Calculations on Br4PbSn in C2/m with LDA (remark: doubtful) yield a hole effective mass mh* harmonically averaged over directions of 2.023 m₀.

Calculations on MoO8Pb2W in I-4 with GGA-PBEsol yield a hole effective mass mh* harmonically averaged over directions of 1.366 m₀, a Voigt–Reuss–Hill shear modulus of 26.06 GPa, a VRH-averaged elastic modulus E of 70.02 GPa, a maximum zone-centre phonon frequency ω_max of the modelled cell of 895.9 cm^-1, a mixing energy relative to PbWO4 and PbMoO4 in the I41/a structure of 0.192 meV atom⁻¹ and a νH of 0.344.

Calculations on Si3GeSn2 in Imm2 with PW91 (remark: doubtful: the gap is so narrow that the bands may be inverted) yield a hole effective mass mh* harmonically averaged over directions of 0.103 m₀.

With GGA-PBE, we obtain for CaCdO6Sn2 in R3 a hole effective mass mh* harmonically averaged over directions of 2.423 m₀, a Voigt–Reuss–Hill shear modulus of 49.42 GPa, a VRH-averaged elastic modulus E of 130.8 GPa, a maximum zone-centre phonon frequency ω_max of the modelled cell of 578.9 cm^-1, a mixing energy relative to CaSnO3 and CdSnO3 in the R-3 structure of -6.200 meV atom⁻¹ and a νH of 0.323.

With PBE+D3(BJ), we obtain for MoS3Se3W2 in Cm a hole effective mass mh* harmonically averaged over directions of 0.766 m₀.

With PBEsol+SOC, we obtain for a two-dimensional crystal of Ge3Pb5Se8 a hole effective mass mh* harmonically averaged over directions of 0.281 m₀.

With PBE+D3(BJ), we obtain for HfSn4S10 in C2/m a hole effective mass mh* harmonically averaged over directions of 0.504 m₀.

Calculations on Al2As5GaIn2 in R3m with PBEsol+D3(BJ) yield a hole effective mass mh* harmonically averaged over directions of 0.091 m₀.

Calculations on Pb2ZrTiO6 (PZT 50/50) in Amm2 with GGA-PBEsol yield a hole effective mass mh* harmonically averaged over directions of 0.546 m₀.

Calculations on C2O8SiSn in Imm2 with GGA-PBEsol yield a hole effective mass mh* harmonically averaged over directions of 2.536 m₀, a Voigt–Reuss–Hill shear modulus of 35.71 GPa, a VRH-averaged elastic modulus E of 95.57 GPa, a maximum zone-centre phonon frequency ω_max of the modelled cell of 2401 cm^-1, a νH of 0.338 and a vL (polycrystal) of 6.374 km/s.

Calculations on CdMgO4Pb2 in I4mm with GGA-PBE yield a hole effective mass mh* harmonically averaged over directions of 1.059 m₀.

With GGA-PBE, we obtain for a two-dimensional crystal of O6Pb2SSe (remark: doubtful) a hole effective mass mh* harmonically averaged over directions of 6.554 m₀.